DFT results

compound & symmetry & method & remark & energy of formation [eV per atom] & experiment \\
\hline
PdPt$_{2}$As$_{2}$ & R-3m & TPSS & doubtful: it includes the strain energy of another functional's geometry & -0.25 & - \\
Be$_{2}$PbS$_{3}$ & P-3m1 & WC & - & -0.49 & - \\
indium(II) sulfide (InS) & R-3m & MS-B86bl & doubtful: it includes the strain energy of another functional's geometry & -0.47 & InS (Pnnm): formation enthalpy -138.1 kJ/mol (298.15 K) \\
Zr$_{2}$Ti$_{2}$Ru & R-3m & hybrid DFT (HSE06) & - & -0.40 & - \\
orthorhombic HfNiSi$_3$Zr & No. 38 & DFT-LDA & - & -0.57 & - \\
ZrTa$_{2}$C$_{3}$ & Immm & WC & - & -0.85 & - \\
Ag$_{2}$CdSnSTe$_{3}$ & Cm & DFT-LDA & - & -0.19 & - \\
HfZrAuZn & P4mm & optB88-vdW & - & -0.38 & - \\